First-principles data

harmonic transition-state theory on RPBE//rev-vdW-DF2 gives the PtSi(011) surface reaction cyclo[C(CH2)CHCHCHCH]* → cyclo[C(CH2)CCHCHCH]* + H* (silicon termination, unit cell with b < a < c) (remark: only an estimate, as no saddle converged) a lg(k_fwd/s⁻¹) at 200 °C of 1.0, a lg(k_fwd/s⁻¹) at 300 °C of 3.2, a lg(k_fwd/s⁻¹) at 400 °C of 4.8, a log10 kb (s⁻¹ per site, unit coverages) at 300 °C of 4.6 and a log10 of the reaction probability per gas-surface collision at 300 °C of -1.4.
harmonic transition-state theory on r²SCAN+rVV10//rev-vdW-DF2 gives NH2(ads) → NH(ads) + H(ads) on MoSi2(112) (tetragonal, Si termination, N precoverage 9.7 nm⁻²) (1.24 nm² cell) (remark: the same calculation in rev-vdW-DF2 missed its lab check on clean surfaces' barriers; the surface itself rearranges; the layer has a lower arrangement that the search missed; the barrier may be too high, as the path starts above the reactants' lowest state; may include a further rebuilding of the surface; the barrier may be too low, as DFT didn't follow the whole path) a lg(k_fwd/s⁻¹) at 200 °C of -7.6, a lg(k_fwd/s⁻¹) at 300 °C of -4.2 and a lg(k_fwd/s⁻¹) at 400 °C of -1.7.
harmonic transition-state theory on RPBE//rev-vdW-DF2 predicts that SiCl2F(a) → SiCl2(a) + F(a) on NiSi(111)-Ni/Si has a lg(k_fwd/s⁻¹) at 200 °C of 3.7, a lg(k_fwd/s⁻¹) at 300 °C of 5.2, a lg(k_fwd/s⁻¹) at 400 °C of 6.3 and a log10 kb (s⁻¹ per site, unit coverages) at 300 °C of 1.5.
harmonic transition-state theory on RPBE//rev-vdW-DF2 predicts that the reaction Mo(N(CH3)2)4* → Mo(CH3NCH2)(N(CH3)2)3* + H* on Mo(110) precovered with 11.4 H per nm² (1.75 nm² cell) (remark: may be too fast, as any rise to the separated fragments isn't counted; the reactant is unbound in this method, so this means little) has a lg(k_fwd/s⁻¹) at 200 °C of 4.3, a lg(k_fwd/s⁻¹) at 300 °C of 5.6 and a lg(k_fwd/s⁻¹) at 400 °C of 6.6.
harmonic transition-state theory on rev-vdW-DF2 predicts that the reaction CH3N(CH2)CHC(CH2)O* → CH2N(CH2)CHC(CH2)O* + H* on Cu(111) (remark: this method missed its lab check on barriers) has a lg(k_fwd/s⁻¹) at 200 °C of 3.0, a lg(k_fwd/s⁻¹) at 300 °C of 4.6, a lg(k_fwd/s⁻¹) at 400 °C of 5.8 and a log10 kb (s⁻¹ per site, unit coverages) at 300 °C of 9.5.
harmonic transition-state theory on rev-vdW-DF2 gives the reaction Rh(cod)(Cp)* + O* → Rh(cyclo[CCHCHCHCH])(cod)* + OH* on Rh(211) (cod: 1,5-cyclooctadiene) (remark: this method missed its lab check on barriers) a log10 of the forward rate constant in site⁻¹ s⁻¹ at 200 °C and unit coverages of 2.5, a log10 of the forward rate constant in site⁻¹ s⁻¹ at 300 °C and unit coverages of 4.5, a log10 of the forward rate constant in site⁻¹ s⁻¹ at 400 °C and unit coverages of 5.8 and a log10 kb (s⁻¹ per site, unit coverages) at 300 °C of -6.6.
harmonic transition-state theory on r²SCAN+rVV10//rev-vdW-DF2 gives the reaction CH2NCH2CH2N* → CHNCH2CH2N* + H* on Al/Ni-terminated NiAl(110) (remark: the same calculation in rev-vdW-DF2 missed its lab check on barriers) a lg(k_fwd/s⁻¹) at 200 °C of 6.1, a lg(k_fwd/s⁻¹) at 300 °C of 7.4, a lg(k_fwd/s⁻¹) at 400 °C of 8.4 and a log10 kb (s⁻¹ per site, unit coverages) at 300 °C of 5.0.
harmonic transition-state theory on RPBE//rev-vdW-DF2 gives the elementary step CH2C(O)O* + * → CH2* + CO2* on Co(0001) a lg(k_fwd/s⁻¹) at 200 °C of 6.5, a lg(k_fwd/s⁻¹) at 300 °C of 7.7, a lg(k_fwd/s⁻¹) at 400 °C of 8.5 and a log10 kb (s⁻¹ per site, unit coverages) at 300 °C of 1.0.